DFT results

Mo3NbN4 [P4/mmm]
functional: r²SCAN
energy of formation: -0.4 eV per atom